Simulation summary

* 4H-SiC (P63mc), B on C's site, site 2a at 0 0 0.19: r2SCAN with HSE06 band edges unpaired-spin count for q = 0 1, unpaired-spin count for q = -1 0.00
* triclinic BaY₂Si₂O₇F₂ (P1̄), substitutional K impurity at the Ba site: r2SCAN with HSE06 band edges (remark: further charges may be stable) 300 K emission peak width (FWHM) for capture of a CBM electron by the 0 charge state 0.73 eV
* laurionite-type barium hydroxide iodide (100), top layer I, then O: r2SCAN+rVV10 calculated forbidden gap width at the crystal surface 3.90 eV
* tetragonal MgGa₂GeN₄ (I4̄2m), substitutional Ce impurity at the Mg site: HSE (remark: further charges may be stable) trap level Et − Ev (2+/+) 1.25 eV, trap depth Ec − Et (2+/+) 2.18 eV
* BaSi6N8 (Imm2), C on N's site, site 4d at 0 0.32 0.14, in the growth that favours it most: r2SCAN with HSE06 band edges defect formation energy at the valence band maximum (q = +1) 1.37 eV, defect formation energy at the valence band maximum (q = 0) 1.83 eV, defect formation energy at the valence band maximum (q = -1) 3.57 eV
* monoclinic rhodium diarsenide (P2₁/c), substitutional S impurity at the As site, site 4e at 0.16 0.13 0.82, in the growth that favours it most: r2SCAN with HSE06 band edges (remark: further charges may be stable) defect formation energy at the valence band maximum (q = +1) 0.24 eV, defect formation energy at the valence band maximum (q = 0) 0.88 eV
* hexagonal hafnium zirconium gallium antimonide (Hf₃Zr₃GaSb₂) (P6̄2m), (0001) face, top layer Zr₃Ga, then Hf₃Sb₂: r²SCAN work function φ 3.24 eV
* hexagonal lithium peroxide (101̄2), top layer O, then Li: r²SCAN surface energy σ 1.06 J m-2
* tetragonal Ba₂Mn₂OSe₂F₂ (101) (I4/mmm), top layer half a plane of Se, then Mn, from the bulk band edges: HSE electron affinity (EA) 2.82 eV
* Ti2Ru3As2 (R3m), (10-11) surface, ending in half a plane of As over Ru, Ti, Ru, As and Ru, from the bulk band edges: r²SCAN E_vac − E_VBM 4.09 eV
* monoclinic vanadium gallium carbide (V₈GaC₄) (C2/m), (114) face, top layer V₈GaC₄, then V₈GaC₄: r²SCAN mean tensile surface stress (τ11 + τ22)/2 0.9 N/m
* monoclinic barium molybdate (010) (C2/m), top layer half a plane of O, then Ba, Mo (out of MoO₂), 2 O (out of MoO₂), half a plane of O and Ba₂Mo₂O₄, from the bulk band edges: r²SCAN electron affinity (EA) 2.97 eV
* Nb₀.₀₆₂Zr₀.₉₃₈O₂ (P2₁/c), configurationally random alloy: r²SCAN mean magnitude of ms(Nb) inside atomic spheres 0.44 μB
* CsCl-type LiHg (100), top layer half a plane of Li, then Hg: r²SCAN mean tensile surface stress (τ11 + τ22)/2 0.3 N/m
* beta-CoGa (111), top layer Ga, then Co: r²SCAN work function φ 4.94 eV
* tetragonal SiS2 (I-42d), As on Si's site: r2SCAN with HSE06 band edges unpaired-spin count for q = +1 0.00, unpaired-spin count for q = 0 1, unpaired-spin count for q = -1 0.00